Simulation summary

Formula  Symmetry  Method  Result
CaLa3Pt2Si2  P1  PET-MAD-S 1.6 (machine-learned potential)  shear modulus (Hill average) 20.93 GPa; Young's modulus (Hill average) 56.71 GPa; highest zone-centre vibration of the computed cell 288.0 cm⁻¹; energy relative to the Pm order 0.371 meV/atom; Poisson's ratio (Hill average) 0.355; longitudinal speed of sound in a polycrystal 3.541 km/s
Ti4AuAsO2  P-6m2  DFT (r2SCAN)  volume 13.3 Å³/atom